- ZnCdTe2 (P-4m2, No. 115), neutral zinc on the tellurium site, 32-atom cell: revPBE (remark: doubtful) calculated largest energy gap near the Fermi level 0.422 eV, calculated HOMO-LUMO gap 0.422 eV
- Ta3Ge5Si (C2), Hf substituting for Ta (next to 7 Ge and 3 Si), 1 in 9: DFT-PBEsol substitution energy E_sub -0.64 eV
- SnP (I4mm, No. 107), (110) surface plane, 10.8 Å film: DFT-PBEsol (remark: doubtful) density of states within about 0.2 eV of the Fermi energy 0.495 states/eV per atom
- SnGeO4 (Cmmm, No. 65), (010) surface plane, 6.6 Å film: HSE06@PBE VBM depth below vacuum 9.06 eV
- Sn4MgSe3Te2 (Cm, No. 8): SevenNet-0 (machine-learned potential) maximum phonon frequency at Γ (simulation cell) 200.7 cm^-1
- Ni3Pt3CoMn (P4mm, No. 99): MACE-MPA-0 (machine-learned potential) shear modulus (VRH average) 89.92 GPa, VRH Young's modulus 235.6 GPa, C11 291.6 GPa, C12 169.5 GPa, C13 166.2 GPa, C33 276.6 GPa
- zinc-blende InSb (F-43m, No. 216), (110) surface plane, 4.6 Å film: DFT (LDA) VBM depth below vacuum 4.97 eV; vs experiment: ionisation energy = 4.84 eV (single crystal, (110) face, 1x1 surface)
- CuCo3 (I4/mmm, No. 139), (100) surface plane, 7.0 Å film: DFT-PBEsol mean NN distance 2.390 angstrom, slab thickness between the outermost nuclei 5.352 angstrom, minimum nearest-neighbour distance 2.362 angstrom
- InN, thin (11-20)-oriented layer, about 7 Å thick, with Ga for the outermost In: HSE06@PBE VBM depth below vacuum 6.53 eV
- Al4As2S3 (P-6m2, No. 187): DFT-PBE calculated E_gap 0.00 eV
- Ba2TiTaO6 (P4/mmm), neutral Ta interstitial, 30-atom cell, from the pure elements: SevenNet-0 (machine-learned potential) formation energy E_f 8.83 eV
- Cs2Se3 (Cmc21, No. 36), (100) surface plane, 8.1 Å film: PW91 (remark: doubtful: it includes the strain energy of another functional's geometry) γ_surf 0.14 J/m^2